Simulation summary

ZrSi2 in Cmcm by PBE → electronic density of states near the Fermi level (within about 0.2 eV) 0.238 states/eV per atom